Simulation summary

We ran VASP (PBE) and PyCCE on ClV⁺ in 3C-SiC with back Sn+Sn+Sn at (−2, −2, −2)% strain, 3.32% ¹³C and 0.5% ²⁹Si and found that its contact hyperfine parameter a for ¹³C on site C1 is 53.3 MHz, its number of nuclear memory qubits per defect is 0.404 and its FID time T2* is 1.58 µs. When ClV⁺ in 3C-SiC at (0, 0, +1)% strain, 0.8% ¹³C and 0.5% ²⁹Si is calculated with VASP (PBE) and PyCCE, the contact hyperfine parameter a for ¹³C on site C1 is 36.1 MHz, the number of nuclear memory qubits per defect is 0.136 and the FID time T2* is 6.48 µs.